Computed values

BN in F-43m, Ni on B's site, charge 0, spin 3/2, about Td symmetry, nucleus: B with 4 N at 1.56 Å, 3.61 Å from the atom with the most spin, mean of 6 alike / PBEsol on HSE06 geometries / isotropic ¹¹B hyperfine coupling a -0.14 MHz / axial ¹¹B hyperfine coupling b (A∥ = a + 2b) 0.45 MHz / quadrupole coupling eQVzz/h of ¹¹B -0.05 MHz / net spin on the atom (in its Voronoi cell) 0.000 electrons